Simulation summary

1. CH3N(CH3)CH2CHN(CH3)CH3* dissociation to CH3N(CH3)CHCHN(CH3)CH3* + H* at the (0001) surface of cobalt: rev-vdW-DF2 (remark: not checked against measurements) Δ_rE for separately adsorbed species -0.29 eV
2. β-Si3N4(0001) with 6.0 × 10¹⁴ NH2/cm² and 6.0 × 10¹⁴ NH/cm², etch step (*N)2(*NH)Si(SH) + H2O(g) → (*N)2Si(OH)(SH)···*NH2 (H2O adding across the Si-N back bond (to *NH)), 1.50 nm² cell: r2SCAN+rVV10 equilibrium length of the product's new Si-O bond 1.73 Å, equilibrium length of the product's new N-H bond 1.04 Å
3. polar o-HfO2 co-doped with cation-site Al (3.12%) and anion-site F (1.56%), stress-free, one quasi-random Hf31AlO63F cell, uniform polarization reversal with oxygen crossing the cation planes, through Pbcm: DFT-PBEsol (remark: the same calculation in r2SCAN+rVV10 missed its lab check; real films switch at far lower fields) ideal coercive field from the steepest point of the switching energy profile, forward 15.7 MV/cm, theoretical intrinsic coercivity from the steepest slope of the polarization-reversal path, backward 15.7 MV/cm
4. SiO2 (amorphous, Si-CH3 coverage 4.1 nm⁻²), Hf atom (in a molecule with no bond to the surface; bonded to O and 11 C) of intact adsorbed Hf(MeCp)2Me(OMe), coverage 0.69 per nm²: HSE06 ΔSCF on r2SCAN+rVV10 geometries (remark: not checked against measurements; one small patch, and a learned potential made the glass; less sure for a transition metal in a compound) core-level Hf 4f7/2 binding-energy shift (relative to Hf bonded to O and 11 C in gaseous Hf(MeCp)2Me(OMe)) -0.75 eV